Simulation summary

An O atom (neighbours Zn at 1.92 Å (which has 3 O), Zn at 1.93 Å (3 O), Zn at 1.93 Å (4 O), Zn at 2.28 Å (4 O); 3.29 Å from the defect) at an O vacancy (charge +1; the missing O was bonded to 4 Zn; nearest metals Zn at 1.8 Å, Zn at 2.3 Å, Zn at 2.5 Å, Zn at 2.7 Å and Zn at 3.1 Å) in Ga-Zn-O in the amorphous phase (Ga:Zn at. ratio 1:5) was studied in LAK on r2SCAN geometries (remark: a learned potential made the glass; it may ionize in a larger cell; this form is never the stable one in HSE06), where its atomic s spin population ρ_s in the PAW sphere equals 0.004 electrons and its p-electron spin moment of the atom within its PAW sphere equals 0.034 electrons.

Within transition-state theory on rev-vdW-DF2//r2SCAN+rVV10, the etch step (*Si)2SiF2 + HCl(g) → (*Si)SiClF2 + *SiH (HCl breaking the Si-Si back bond; once the site has reacted with 1 HF) on Si(111) with every top Si atom bearing a single H (cell area 1.15 nm²) (remark: r2SCAN+rVV10 missed its lab check on barriers) is found to have a log10 of the pseudo-first-order rate constant in s⁻¹ per free site, from the gas at 1 Torr and 25 °C of -16.7, a log10 of the pseudo-first-order rate constant in s⁻¹ per free site, from the gas at 1 Torr and 250 °C of -8.4, a log10 of the pseudo-first-order rate constant in s⁻¹ per free site, from the gas at 1 Torr and 600 °C of -3.9, a log10 of the rate coefficient in s⁻¹ for crossing the activation barrier from the adsorbed state, 25 °C of -10.4 and a log10 of the rate coefficient in s⁻¹ for crossing the activation barrier from the adsorbed state, 250 °C of -1.0.

Within LAK, A15 GaMo3 [Pm-3n, No. 223] (DFT-r2SCAN optimised crystal structure) is found to have a ρ₀λ figure of merit in the constant-mean-free-path approximation of 13.0 ×10⁻¹⁶ Ω m².

W(Y) in rhombohedral yttrium oxyfluoride was studied in DD-RSH-CAM (remark: spin-orbit coupling matters here, and is left out; less sure for a partly filled d or f shell; an unsure finite-size correction; the carriers may be the host's own; a charge may not be stable; the host's gap may be too wide), where its (-2/-5) level relative to the valence band maximum equals 8.09 eV and its (-2/-5) level's depth below the conduction band minimum equals 0.43 eV.

AlMeCl2 adsorbed on Ir(111), with a quarter layer of O in fcc hollows (2×2) (non-dissociative adsorption, θ = 0.98 nm⁻²) was studied in rev-vdW-DF2 (remark: not checked against measurements; counts from the monomer, though the vapour can be largely dimers; at best metastable, as a reacted form is lower in r2SCAN+rVV10), where its energy of adsorption, negative when adsorption is favorable equals -1.93 eV.

The reaction SiHCl3(g) + H* → SiHCl2* + HCl(g) (exchange with a surface group; the two bonds swap partners) at a surface Ge atom on hydrogen-terminated Ge(110) surface (surface supercell of 1.36 nm²) was studied in transition-state theory on ωB97M-V//r2SCAN+rVV10 (remark: not checked against measurements), where its lg(r/s⁻¹) per free surface site, gas → TS, 1 Torr, 300 °C equals -17.9, its lg(r/s⁻¹) per free surface site, gas → TS, 1 Torr, 400 °C equals -14.9, its lg(r/s⁻¹) per free surface site, gas → TS, 1 Torr, 500 °C equals -12.6, its lg(k/s⁻¹), adsorbed state → TS, at 300 °C equals -9.2, its lg(k/s⁻¹), adsorbed state → TS, at 400 °C equals -6.0 and its lg(k/s⁻¹), adsorbed state → TS, at 500 °C equals -3.5.

interstitial W inside the layer in free-standing monolayer WSe2 (2H) under 2% biaxial tension was studied in dielectric-dependent range-separated hybrid r2SCAN (remark: the same atoms are lower as another defect; such values missed their lab check), where its (+1/0) level relative to the valence band maximum equals 0.80 eV, its (+1/0) level's depth below the conduction band minimum equals 1.49 eV, its (+1/0) transition level referenced to vacuum equals -5.05 eV, its (0/-1) level relative to the valence band maximum equals 2.00 eV, its (0/-1) level's depth below the conduction band minimum equals 0.29 eV and its (0/-1) transition level referenced to vacuum equals -3.85 eV.

An O atom (bonded to 3 In and 1 Zn; 3.74 Å from the defect) at interstitial H (charge -1; as H on metal; nearest metals In at 1.8 Å, Zn at 2.0 Å, Ga at 2.9 Å, Ga at 3.0 Å and Ga at 3.2 Å) in amorphous InGaZnO4 was studied in HSE06 on r2SCAN geometries (remark: such values missed their lab check; a learned potential made the glass; usually not the lowest form at this charge; includes a lasting rearrangement of the glass), where its ¹⁷O QCC (C_Q) equals -2.60 MHz.

Within r2SCAN+rVV10, the reaction BuSH → SBu* + H* (by S-H scission; BuSH = butanethiol) on W native oxide, modeled as a-WO3 with 4.1 OH/nm² (supercell area of 1.46 nm²) (remark: one patch of a glass that a learned potential made) is found to have a d_H-O (new bond, product state) of 0.97 Å and a d_S-W (new bond, product state) of 2.32 Å.

Within r2SCAN+rVV10, RuCp2 adsorbed on a free monolayer of h-BN (non-dissociative adsorption, θ = 0.74 nm⁻²) is found to have a Q_Bader(adsorbate), net of -0.01 e and a vacuum-level change caused by the adsorbate of -0.04 eV.

An O atom (bonded to 2 In and 1 Ga; 2.75 Å from the defect) at interstitial H (charge -1; as a hydroxyl; nearest metals In at 2.5 Å, Zn at 2.7 Å, In at 2.7 Å, In at 2.8 Å and Zn at 3.1 Å) in amorphous oxide with a metal composition of In:Ga:Zn = 3:1:1 was studied in LAK on r2SCAN geometries (remark: such values missed their lab check; a learned potential made the glass; it may ionize in a larger cell; metals trap two of the electrons, and in HSE06 such forms are almost never as stable as charge +1), where its ¹⁷O QCC (C_Q) equals 2.92 MHz.

Mo_4/O-TiN(111) (full O layer on the next N sites) (most stable cluster geometry obtained, surface reaction not included) was studied in RPBE (remark: the same calculation in r2SCAN+rVV10 missed its lab check; an idealized termination), where its energy released per atom when isolated adatoms aggregate into the cluster (positive if exothermic) equals 0.69 eV, its reaction energy for cluster(N) → cluster(N−1) + isolated adatom, all adsorbed equals 1.20 eV, its formation energy per atom relative to the bulk metal equals 2.45 eV, its binding energy per atom relative to free atoms (positive = bound) equals 3.20 eV and its fragmentation energy into adsorbed clusters of 2 and 2 atoms equals 2.24 eV.